When stannite Cu2MnSnS4 (I-42m) (+0.75% uniaxial strain along [100]) is calculated with GGA-PBE (remark: doubtful), the mean transverse strain ε_trans is -0.369 %.

We ran rev-vdW-DF2 on CuO4Sn3 (P4mm) (+3% equibiaxial strain in (001), other strain components zero) and found that its average nearest-neighbor distance is 2.173 Å, its minimum distance from O to its nearest neighbors is 2.001 Å and its longest O bond length in the first coordination shell is 2.291 Å.

We ran RPBE+D3 on B3InSb4 (P-43m) (remark: doubtful) and found that its empirical-model Hv is 7.061 GPa, its longitudinal wave velocity of the polycrystalline aggregate is 4.835 km s⁻¹, its v_t (polycrystal) is 2.820 km s⁻¹ and its elastic Debye temperature θ_D is 330.4 K.

We ran GFN1-xTB (tight binding) on MoS8TaW2 (P-6m2) and found that its mean density of states in a window of roughly ±0.4 eV centred on E_F is 0.236 states/eV per atom, its Hill-averaged shear modulus G_H is 28.82 GPa, its Hill-averaged Young's modulus is 74.60 GPa, its elastic stiffness coefficient c11 is 176.6 GPa, its elastic stiffness coefficient c12 is 43.56 GPa and its elastic stiffness coefficient c13 is 13.81 GPa.